HSE06 run on polar Pca2₁ Hf0.5Zr0.5O2 containing Sm on 12.5% of cation sites together with compensating O-site vacancies on 3.12% of O sites, unstressed, one Hf14Zr14Sm4O62 special quasi-random structure, single-domain, long axis labelled 1, positive 3 along the polarization relative to the fluorite parent phase (remark: not checked against measurements; the polar phase is strongly distorted) finished: C11 = 298 GPa, C22 = 405 GPa, C33 = 383 GPa, C23 = 130 GPa, C13 = 79 GPa, C12 = 114 GPa
HSE06 run on 3C-silicon carbide (F-43m), Ni_{Si} defect, total magnetic moment 1 μB for q = +1 and 2 μB for q = 0 (remark: such energies were too low in their lab check) finished: vertical emission energy for radiative electron capture at charge state +1 = 1.43 eV, E_opt (vertical), electron photoionization to the conduction band from charge 0 = 1.99 eV, vertical emission energy for recombination of a valence band hole with the defect in charge state 0 = 0.24 eV, vertical absorption energy for exciting a valence band electron to the defect at charge +1 = 0.79 eV
HSE06 + transition-state theory with r2SCAN prefactors run on O-vacancy defect in a-In-Ga-Zn-O of metal composition In:Ga:Zn = 3:2:1 (atomic), realization no. 8 of the 174-atom cell (remark: a learned potential made the glass; not checked against measurements) finished: log10 of the defect diffusivity in cm²/s, charge +2, 100 °C = -20.6, log10 of the defect diffusivity in cm²/s, charge +2, 200 °C = -16.6, log10 of the defect diffusivity in cm²/s, charge +2, 300 °C = -14.0, log10 of the defect diffusivity in cm²/s, charge +2, 400 °C = -12.2
RPA+rSE@PBEsol//r2SCAN+rVV10 run on AlMe3 adsorbed on amorphous SiO2 with 4.1 F per nm², associative (non-dissociative) adsorption at 0.69 nm⁻² (remark: not checked against measurements; one small patch, and a learned potential made the glass; counts from the monomer, though the vapour can be largely dimers; the surface is metastable, as it has a lower form; at best metastable, as a reacted form is lower in r2SCAN+rVV10) finished: electronic adsorption energy ΔE_ads, exothermic negative = -0.52 eV